Calculations on β-PbO2 (P42/mnm) with DFT (r2SCAN) yield a cell length a of 4.994 Å, a cell parameter along the c axis of 3.412 Å, a calculated density of 9.337 g/cm³, a mean nearest-neighbour (NN) spacing of 2.170 Å and an average bond length from Pb to its 6 closest atoms of 2.178 Å. When it is measured, a = 4.946, c = 3.379 Å (rutile) and the density is 9375 kg/m³ (tetragonal, 293 K).